compound & symmetry & system & theory & remark & result \\
\hline
gaseous GeMe2F2 & - & name: difluorodimethylgermane & binary-encounter-Bethe (BEB) theory on Hartree-Fock orbitals with an ωB97M-V threshold & not checked against measurements & total EI cross section (12 eV) 0.0665 Å²; total EI cross section (15 eV) 0.386 Å²; total EI cross section (20 eV) 2.05 Å²; total EI cross section (30 eV) 5.36 Å²; total EI cross section (50 eV) 8.56 Å²; total EI cross section (70 eV) 9.58 Å² \\
alpha-quartz SiO$_{2}$ & P3$_{2}$21, no. 154 & Cu–Al defect pair (Cu$_\text{i}$–Al$_\text{Si}$), charge +1, spin 1/2, about C1 symmetry, nucleus: Cu with 3 O at 1.86 to 1.99 Å, part of the defect and with the most spin & DD-PBE0 on HSE06 geometries & transition-metal guests' couplings missed their lab check; much of the isotropic part may be the PAW potential's error; the orbital term is left out, and may be large & isotropic hyperfine coupling constant a$_{iso}$ for ⁶³Cu -93.3 MHz \\
fluorinated (110) surface of rutile TiO$_{2}$ carrying 5.2 F/nm² in terminal positions and 5.2 F/nm² in bridging positions & - & etch step *TiF2 + *O + HF(g) + HF(g) → *TiF2-F + *O-H + HF(g) (HF splitting its H-F bond over TiF2 and O, with a second HF as the proton's relay), reactant geometry around one Ti of the site: r(Ti-O) = 1.86, 1.90, 1.90, 2.02 Å, r(Ti-F) = 1.97, 1.97 Å, in-plane cell area 1.15 nm² & r²SCAN+rVV10 & not checked against measurements; sensitive to the slab's thickness; the surface is metastable, as it has a lower form & intrinsic activation energy (relative to the adsorbed reactant) 1.05 eV; ΔE$_{TS}$ (relative to the separated reactants) 0.36 eV; E$_{a}$,rev (from the adsorbed products) 0.35 eV \\
loss of one H atom from adsorbed NH$_{3}$ to the Mo(110) surface, leaving NH$_{2}$* and H*, at a CH$_{2}$CHCH$_{2}$ precoverage of 1.8 per nm² & - & lateral cell area: 1.12 nm² & harmonic transition-state theory on rev-vdW-DF2 & this method missed its lab check on clean surfaces' barriers; any barrier to entering the layer is left out & log10(reaction probability per collision from the gas) at 300 °C, site blocking by the layer ignored -0.2 \\